Computed values

According to rev-vdW-DF2, HfTiNb8 in Cmmm (+4.5% biaxial strain in the (010) plane) has a density of states within about 0.2 eV of the Fermi energy of 1.489 states/eV per atom, an elastic strain energy of 20.34 meV/atom and an average in-plane stress (tensile positive) of 4.340 GPa.

At the PET-OMAD-S (machine-learned potential) level, Pd$_{7}$Ti in No. 139 (+1.2% isotropic strain within the (100) plane) (remark: without LO-TO splitting) shows a highest Γ-point phonon frequency of 229 cm^-1.

According to HSE06 hybrid DFT, Pt$_{3}$CoMg$_{4}$Sb$_{4}$ in No. 215 has a longitudinal wave velocity of the polycrystalline aggregate of 4.370 km/s, a transverse wave speed c$_{T}$ in a polycrystalline solid of 2.283 km/s and an elastic Debye temperature θ$_{D}$ of 280.3 K.

According to vdW-DF3-opt2, In5AlAs3Sb3 in P3m1 has a ΔH$_{f}$ of -0.14 eV/atom.